reaction Rh(MeCp)(chd)* + O* → Rh(chd)* + cyclo[C(CH3)(O)CHCHCHCH]* on Rh(111) precovered with 7.6 O per nm², 1.57 nm² cell, chd: 1,3-cyclohexadiene
functional: RPBE//rev-vdW-DF2
remark: includes a transfer of charge that depends on the cell, and is probably overstated; the layer has a lower arrangement that the search missed; the barrier may be too high, as the path starts above the reactants' lowest state; the layer rearranges into a higher form than its reference, and a lower one may exist; the search may have missed a lower arrangement of the layer; the path may rise further; only an estimate, as no saddle converged
ΔE‡ from the separately adsorbed reactants: 3.36 eV

the reaction Ru(acac)2(CO)2* + O* → Ru(acac)(CO)2* + CH3C(O)2CHC(CH3)O* on Ru(10-15), acac: acetylacetonate
functional: rev-vdW-DF2
remark: this method missed its lab check; the barrier may be far too high, as the path may not begin at the reactant's lowest pose; DFT didn't follow the whole path
ΔE‡ from the separately adsorbed reactants: 1.64 eV

the reaction MoI4* + Si* → MoI3* + SiI* on Mo/Si-terminated tetragonal MoSi2(110)
functional: RPBE//rev-vdW-DF2
ΔE‡ from the separately adsorbed reactants: 1.00 eV

the reaction CH2C* + O* → CHC* + OH* on Ir(100)
functional: rev-vdW-DF2
remark: this method missed its lab check; a stray imaginary mode, so a lower structure may lie near
ΔE‡ from the separately adsorbed reactants: 0.99 eV

the reaction NH3* + F* → NH2* + HF* on Mo(321) precovered with 10.8 F per nm², 1.11 nm² cell
functional: RPBE//rev-vdW-DF2
remark: a lower minimum lies just before the saddle
ΔE‡ from the separately adsorbed reactants: 1.05 eV

elementary step cod* + O* → cyclo[CH$_2$CH$_2$CHCHCH$_2$CHCHCH]* + OH* on the Pt(111) surface, cod: 1,5-cyclooctadiene
functional: rev-vdW-DF2
remark: this method missed its lab check
ΔE‡ from the separately adsorbed reactants: 0.98 eV

the reaction TiCl4* + SiH3* → TiCl3* + SiH3Cl* on Si/Ti-terminated Ti5Si3(0001)
functional: optB88-vdW//rev-vdW-DF2
remark: the same calculation in rev-vdW-DF2 missed its lab check; the program warned about an electronic state; a much lower path may exist; only an estimate, as no saddle converged; further bonds break past the saddle
ΔE‡ from the separately adsorbed reactants: 3.00 eV